cubic ScMnFe4 (space group F-43m, No. 216); DFT-r2SCAN; Bader volume averaged over Sc sites 10.6 Å^3; Bader volume averaged over Mn sites 14.6 Å^3; Bader volume averaged over Fe sites 14.7 Å^3
tetragonal Ta5GaSi2 (space group I4/mcm, No. 140); DFT-r2SCAN; Ta 5d projected DOS at the Fermi level (states/eV per Ta atom) 0.28; Ga 4s projected DOS at the Fermi level (states/eV per Ga atom) 0.004; Ga 4p projected DOS at the Fermi level (states/eV per Ga atom) 0.034; Si 3p projected DOS at the Fermi level (states/eV per Si atom) 0.052
tetragonal Zr8CuAg3 (space group P4/mmm, No. 123); DFT-r2SCAN; minimum zirconium–copper bond distance d_min 2.85 Å; minimum zirconium–silver bond distance d_min 3.02 Å
rhombohedral BiTiS2 (space group R-3m, No. 166); DFT-r2SCAN; λ_dip (reflectance) 560 nm; minimum reflectance of the dip 42 %
triclinic C30H28O4S4 (space group P-1, No. 2); r2SCAN+rVV10; Bader volume averaged over C sites 10.1 Å^3; Bader volume averaged over H sites 6.6 Å^3; Bader volume averaged over O sites 13.8 Å^3; Bader volume averaged over S sites 24.2 Å^3
V2O3F2 (space group P-1); r2SCAN+U; VB effective density of states at 300 K 3.1e+20 cm^-3; separation of the two highest valence bands in the VBM spin channel 0.13 eV; absolute energy difference between the majority- and minority-spin VBMs 1.55 eV
hexagonal HfFeGe (space group P-62m, No. 189); DFT-r2SCAN; electric field gradient V_zz at Hf -3.81 ×10²¹ V/m²; quadrupole asymmetry parameter for hafnium 0.39; Hf quadrupolar coupling constant C_Q (absolute value) 311 MHz; highest-frequency Hf NQR line 65.5 MHz; electric field gradient V_zz at Fe -2.47 ×10²¹ V/m²; quadrupole asymmetry parameter for iron 0.10
monoclinic Pd6CuIn3 (space group P21/m, No. 11); DFT-r2SCAN; computed band gap E_g 0.0 eV
tetragonal Nb2Ni2Ir (space group P4/mbm, No. 127); DFT-r2SCAN; σ_abs/V for a small spherical nanoparticle in water at λ = 400–700 nm 7.1 μm²/μm³; σ_abs/V for a small spherical nanoparticle in water at λ = 700–1350 nm 3.4 μm²/μm³
tetragonal Nb5GaSb2 (space group I4/mcm, No. 140); DFT-r2SCAN (remark: metallic, and in good metals electrons carry most of the heat); Pugh's ductility index (B/G) 1.86; longitudinal speed of sound 5.82 km/s; transverse acoustic velocity 3.26 km/s; mean acoustic wave velocity 3.62 km/s; θ_Debye 410 K; amorphous limit of the lattice thermal conductivity 0.99 W/m-K
spinel MgFe2O4; r2SCAN+U; electric field gradient V_zz at Mg -0.027 ×10²¹ V/m²; quadrupole asymmetry parameter for magnesium 0.00; Mg quadrupolar coupling constant C_Q (absolute value) 0.130 MHz; highest-frequency Mg NQR line 0.039 MHz; electric field gradient V_zz at Fe -1.64 ×10²¹ V/m²; quadrupole asymmetry parameter for iron 0.06
FeBrO2 (space group P2/c); DFT-HSE06; computed band gap E_g 0.8 eV
SrAgMnTe3 (space group P21/m); r2SCAN+rVV10; electric field gradient V_zz at Mn -1.03 ×10²¹ V/m²; quadrupole asymmetry parameter for manganese 0.98; Mn quadrupolar coupling constant C_Q (absolute value) 8.20 MHz; highest-frequency Mn NQR line 2.18 MHz
C8H20Cl2CoN4O4 (space group P-1); r2SCAN+rVV10; hole mass 22° off the c-axis 35 m₀
orthorhombic La2IrAgZn4 (space group Amm2, No. 38); DFT-r2SCAN; bare intraband plasma frequency ħω_p 3.35 eV; minimum unscreened plasma energy over polarizations 2.70 eV; energy of the lowest-lying plasmon 12.63 eV; negative of the ratio of the real to the imaginary part of the permittivity at 633 nm 0.19; solar absorptance of an opaque sample 40 %; luminous transmittance of a 10 nm thick film 24 %
orthorhombic Au5ZnGa (space group Cmcm, No. 63); DFT-r2SCAN; electric field gradient V_zz at Zn 5.06 ×10²¹ V/m²; quadrupole asymmetry parameter for zinc 0.41; Zn quadrupolar coupling constant C_Q (absolute value) 14.9 MHz; highest-frequency Zn NQR line 4.34 MHz; electric field gradient V_zz at Ga -8.17 ×10²¹ V/m²; quadrupole asymmetry parameter for gallium 0.01
hexagonal RbOsO3 (space group P63/mmc, No. 194); DFT-r2SCAN; minimum osmium–oxygen bond distance d_min 1.97 Å; minimum rubidium–oxygen bond distance d_min 3.07 Å
La2Rh2Sn (space group P4/mbm); DFT-r2SCAN; volume per atom 23 Å^3/atom
tetragonal SrLa4ON4 (space group I4/m, No. 87); r2SCAN shifted to the HSE06 gap; refractive index at 589 nm (E ⊥ c) 2.74; index of refraction for c-polarized light (589 nm) 2.89
monoclinic Pd3AgZn (space group C2/m, No. 12); DFT-r2SCAN; average interband dielectric loss factor ε″ over the 800–2500 nm band 26
tetragonal perovskite BaTiO3; DFT-r2SCAN; valence-band separation E_v1 − E_v2 0.25 eV
KHg5Cl11 (space group C2/m); r2SCAN+rVV10; valence-band separation E_v1 − E_v2 0.01 eV
orthorhombic TiNbRu (space group Cmcm, No. 63); DFT-r2SCAN; Bader volume averaged over Ti sites 9.9 Å^3; Bader volume averaged over Nb sites 16.2 Å^3; Bader volume averaged over Ru sites 20.9 Å^3
La2Ni2Rh (space group Immm); DFT-r2SCAN; electric field gradient V_zz at La 8.13 ×10²¹ V/m²; quadrupole asymmetry parameter for lanthanum 0.32; La quadrupolar coupling constant C_Q (absolute value) 40.5 MHz; highest-frequency La NQR line 8.59 MHz; electric field gradient V_zz at Ni 6.28 ×10²¹ V/m²; quadrupole asymmetry parameter for nickel 0.01
tetragonal InGa2Sn2 (space group P4/mbm, No. 127); DFT-r2SCAN; spectral width of the indefinite-permittivity range 0.00 eV; average interband dielectric loss factor ε″ over the 800–2500 nm band 82
monoclinic Gd2SiO5 (space group C2/c, No. 15); DFT-r2SCAN; largest sphere-integrated spin magnetic moment 6.85 μ_B; energy of the most stable non-altermagnetic spin configuration with respect to the most stable altermagnetic one -0.9 meV per magnetic atom
triclinic C22H24N2O18 (space group P-1, No. 2); r2SCAN with spin–orbit coupling; spin-orbit-induced spin splitting in the valence band 0.00 meV; valence-band spin-splitting coefficient α 0.00 eV Å; conduction-electron spin splitting 0.00 meV; spin-splitting parameter α of the conduction band 0.00 eV Å
Sc2Rh (space group I4/mcm); DFT-r2SCAN; volume magnetization μ_0M 0.057 T; spin polarisation at the Fermi level 15 %
SrZn2P2 (space group P-3m1); r2SCAN shifted to the HSE06 gap; n(0) 2.99; clamped-ion dielectric permittivity ε(∞) 8.95; n(589 nm) 3.39; long-wavelength Δn 0.020; birefringence at 589 nm 0.002; direct absorption onset at α = 1 μm⁻¹ 2.48 eV
rhombohedral CsNa2NpF6 (space group R3, No. 146); DFT-r2SCAN; electron effective mass m_n* (density of states) 17 m₀; effective conduction band density of states (300 K) 1.8e+21 cm^-3; E(next same-spin CB) − E(lowest CB) 0.16 eV; E_CBM(opposite spin) − E_CBM 0.18 eV; effective hole mass for density of states calculations 14 m₀; VB effective density of states at 300 K 1.3e+21 cm^-3
monoclinic CsAu2F7 (space group C2/c, No. 15); r2SCAN with spin–orbit coupling; spin-orbit-induced spin splitting in the valence band 0.00 meV; valence-band spin-splitting coefficient α 0.00 eV Å; conduction-electron spin splitting 0.00 meV; spin-splitting parameter α of the conduction band 0.00 eV Å
CaCo3B2 (space group P6/mmm); DFT-r2SCAN; average Bader charge of Ca 1.28 e; average Bader charge of Co -0.14 e; average Bader charge of B -0.43 e